First-principles data

Within GGA-PBEsol, IrGa₂O₆ (space group Pnnm, #58) is found to have an E_form of -1.31 eV/atom.
Within PET-OMat-S+D3(BJ) (machine-learned potential), HfSnPtSe₆ (space group R3, #146) (remark: doubtful: it relaxed to a cell whose proportions differ from the given one's by over 8%) is found to have an E_form of -0.64 eV/atom.
VPtS₃Se (space group P3m1, #156) (spins ferromagnetic) was studied in TM (remark: doubtful: it includes the strain energy of another functional's geometry), where its E_form equals -0.60 eV/atom.
Within DFT-LDA, L10 MnPd (space group P4/mmm, #123) (remark: doubtful: it includes the strain energy of another functional's geometry) is found to have an E_form of 0.09 eV/atom.
Within GGA-PBEsol, Mg₂Cd₅S₅Se₂ (space group Cm, #8) is found to have an E_form of -0.82 eV/atom.
In₃AsSb₂ (space group P3̄m1, #164) (P3m1 order with 17% unlike pairs) was studied in HSE (remark: doubtful: it includes the strain energy of another functional's geometry), where its E_form equals -0.03 eV/atom.
Within BEEF-vdW, ScTiPt (space group P6̄2m, #189) (remark: doubtful: it includes the strain energy of another functional's geometry) is found to have an E_form of -0.79 eV/atom.
In₂AlS₄ (space group I4̄, #82) was studied in PET-MAD-S 1.6 (machine-learned potential), where its E_form equals -0.81 eV/atom.
Within r2SCAN+D3(BJ), CuAgCdSiSe2Te2 (space group Aem2) (remark: doubtful: it includes the strain energy of another functional's geometry) is found to have an E_form of -0.28 eV/atom.
Ti₄Mo₃ (space group R3̄m, #166) was studied in SevenNet-0 (machine-learned potential), where its E_form equals -0.28 eV/atom.
Na₂CaBe₂F₈ (space group R3̄m, #166) was studied in SG4 (remark: doubtful: it includes the strain energy of another functional's geometry), where its E_form equals -3.17 eV/atom.
Within MACE-MPA-0 (machine-learned potential), Fe2B3 (space group Cmcm) is found to have an E_form of -0.22 eV/atom.
Within r2SCAN+rVV10, W₂V₂Se₃Te₅ (space group P3m1, #156) (remark: doubtful: it includes the strain energy of another functional's geometry) is found to have an E_form of -0.40 eV/atom.
Within mBEEF, TiCuAl₂ (space group P4/mmm, #123) is found to have an E_form of -0.40 eV/atom.
Ti₃Rh₂Cu₂Al (space group Pmm2, #25) was studied in GGA-PBEsol, where its E_form equals -0.38 eV/atom.
Within WC, MgCoSn (space group P4/nmm, #129) (remark: doubtful: it includes the strain energy of another functional's geometry) is found to have an E_form of -0.16 eV/atom.
CsHgAlF₆ (space group P312, #149) was studied in GGA-PBEsol, where its E_form equals -2.71 eV/atom.
LaYIn2O6 (space group P4/mmm) was studied in MACE-MPA-0 (machine-learned potential), where its E_form equals -2.20 eV/atom.
Within HSE, Cu₃AlGa₂Te₆ (space group Cm, #8) (Cm order with 33% unlike pairs) (remark: doubtful: it includes the strain energy of another functional's geometry) is found to have an E_form of -0.35 eV/atom.
VRhPtPd (space group P4mm, #99) was studied in GGA-PBEsol, where its E_form equals -0.34 eV/atom.
AlB₄Sb₅ (space group Imm2, #44) was studied in SCAN (remark: doubtful: it includes the strain energy of another functional's geometry), where its E_form equals 0.36 eV/atom.
TiTcPtAl (space group F-43m) was studied in r²SCAN, where its E_form equals -0.95 eV/atom.
BaZn₂Si (space group Cmcm, #63) was studied in r²SCAN, where its E_form equals -0.25 eV/atom.
LaIn₂ (space group P6/mmm, #191) was studied in HSE (remark: doubtful: it includes the strain energy of another functional's geometry), where its E_form equals -0.64 eV/atom.
Within GGA-PBEsol, Y3CuSe6 (space group P-1) is found to have an E_form of -1.35 eV/atom.
WSnPtS₆ (space group P3m1, #156) was studied in r2SCAN+rVV10, where its E_form equals -0.52 eV/atom.
Within rVV10, C₁₁H₂₄Cl₆Tl₂Te₂ (space group P1̄, #2) is found to have an E_form of -0.29 eV/atom.
Within r2SCAN-L, Ca2SiTe4 (space group Imma) (Imma order with 62% unlike pairs) (remark: doubtful: it includes the strain energy of another functional's geometry) is found to have an E_form of -0.67 eV/atom.
Sr₄CaHg (space group P4/mmm, #123) was studied in r2SCAN-L, where its E_form equals -0.16 eV/atom.
LaPbBi₂ (space group P4/mmm, #123) was studied in HSE, where its E_form equals -0.62 eV/atom.
Within PET-OMAD-S+D3(BJ) (machine-learned potential), C₁₆H₄Br₄N₄ (space group P1̄, #2) (remark: doubtful: it relaxed to a cell whose proportions differ from the given one's by over 8%) is found to have an E_form of 0.14 eV/atom.
Within GGA-PBEsol, MgHf₃Ir₂NiIn₂ (space group Amm2, #38) is found to have an E_form of -0.55 eV/atom.